Calculated properties

When tetragonal CaHgSn<sub>2</sub> in P4/mmm, no. 123 is calculated with DFT (PBE), the volume is 26 Å³/atom.
We ran DFT (LDA) on hexagonal ordered Si<sub>0.5</sub>Sn<sub>0.5</sub> in P6<sub>3</sub>mc, no. 186 and found that its volume is 27 Å³/atom.
When tetragonal N<sub>8</sub>Si<sub>5</sub>Zr in I-4, no. 82 (-0.75% biaxial strain in the (001) plane) is calculated with GFN1-xTB (tight binding), the volume is 11 Å³/atom.
We ran PET-OMat-S+D3(BJ) (machine-learned potential) on rhombohedral ordered Hg<sub>0.5</sub>Cd<sub>0.5</sub>CO<sub>3</sub> in R-3, no. 148 and found that its volume is 12 Å³/atom.